DFT results

1. intermetallic Au4CuInSn6 in P1, #1, neutral missing tin atom (v(Sn)) (next to 3 Au and 1 Cu), 24-atom cell, from the pure elements: optB88-vdW (remark: doubtful: it includes the strain energy of another functional's geometry) formation enthalpy -0.1 eV
2. Sn8Ge2S9Se in P1, neutral Sn-on-S antisite (site 5 of 9), 40-atom cell, from the pure elements: DFT-HSE06 (remark: doubtful: it includes the strain energy of another functional's geometry) formation enthalpy 2.0 eV
3. GaAl7P8 in P3m1, neutral Al-on-Ga antisite, 64-atom cell, from the pure elements: vdW-DF-cx (remark: doubtful: it includes the strain energy of another functional's geometry) formation enthalpy -0.5 eV
4. cadmium zinc oxide Cd3Zn4O7 in Cm, #8, neutral missing oxygen atom (v(O)) (site 4 of 7), 28-atom cell, from the pure elements: r2SCAN+rVV10 formation enthalpy 3.2 eV
5. intermetallic Y3Co2Al9 in Immm, #71, neutral interstitial carbon atom (C(i)), 28-atom cell, from the pure elements: DFT-PBEsol formation enthalpy 0.1 eV
6. ruthenium aluminum silicide RuAl6Si2 in P31m, #157, neutral missing silicon atom (v(Si)), 27-atom cell, from the pure elements: DFT-r2SCAN formation enthalpy 1.4 eV
7. intermetallic TaMoCo4 in C2/m, #12, neutral tantalum-on-cobalt antisite defect (Ta(Co)) (site 3 of 3), 36-atom cell, from the pure elements: PET-OMat-S (machine-learned potential) formation enthalpy 0.1 eV
8. InGa3TeSe3 in P1, neutral Se-on-Te antisite (site 1 of 2), 32-atom cell, from the pure elements: rVV10 formation enthalpy -0.4 eV
9. HfTiP in P31m, neutral P vacancy (next to 6 Hf and 3 Ti), 27-atom cell, from the pure elements: DFT-PBEsol formation enthalpy 4.7 eV
10. Ge4Si11C in Cm, #8, neutral missing silicon atom (v(Si)) (site 4 of 11), 32-atom cell, from the pure elements: OFR2 (remark: doubtful: it includes the strain energy of another functional's geometry) formation enthalpy 2.8 eV
11. AgCN4H4 in P-1, neutral H interstitial, 40-atom cell, from the pure elements: DFT (LDA) (remark: doubtful: it includes the strain energy of another functional's geometry) formation enthalpy 0.8 eV
12. barium copper oxide Ba2Cu3O5 in Cmmm, #65, neutral missing oxygen atom (v(O)) (site 3 of 3), 50-atom cell, from the pure elements: DFT-r2SCAN formation enthalpy 2.5 eV